Calculated properties

| crystal | space group | system | theory | remark | result | observed |
|---|---|---|---|---|---|---|
| K2AuBr2Cl2 | Cmmm | -1.5% biaxial strain in the (001) plane | vdW-DF3-opt1 | - | density of states within about 0.2 eV of the Fermi level 0.388 states/eV per atom; energy relative to the unstrained cell 1.754 meV/atom; mean in-plane stress, positive in tension -0.670 GPa | - |
| Zn2SiO4 | Cmmm, no. 65 | - | GGA-PBEsol | - | mean electron mass 0.26 m_e | - |
| Mg3BN3 | P6_3/m, no. 176 | - | GGA-PBEsol | - | lowest optical phonon at the zone centre (negative if imaginary) 231.7 cm⁻¹; mean electronic relative permittivity 5.372; mean lattice thermal conductivity at 300 K 13.45 W/(m K); lattice thermal conductivity across the c axis at 300 K 13.44 W/(m K); mean lattice thermal conductivity at 300 K with a single isotope of each element 13.86 W/(m K); long-wavelength refractive index (mean over directions) 2.318 | - |
| gamma-TiAl | P4/mmm, no. 123 | - | SCAN | - | computed band gap 0.0 eV | TiAl (phase not stated): band gap = 0 eV (metallic, no gap) |
| ordered Hf0.5Zr0.5SnO4 | C2, no. 5 | - | r²SCAN | - | mean electron mass 0.46 m_e | - |
| CuBO2 | I-42d, no. 122 | - | r²SCAN | - | energy of formation -1.6 eV/atom | - |
| PdP2O6 | Pmna, no. 53 | - | GGA-PBEsol | - | energy of formation -1.8 eV/atom | - |
| ordered ZnSn0.5Si0.5As2 | I-42m, no. 121 | - | GGA-PBEsol | doubtful: the gap is so narrow that the bands may be crossed or inverted | computed band gap 0.0 eV | - |